formula, space group, theory, calculated bandgap energy [eV]
tantalum vanadium boride (Ta2VB4), Immm, HSEsol, 0.0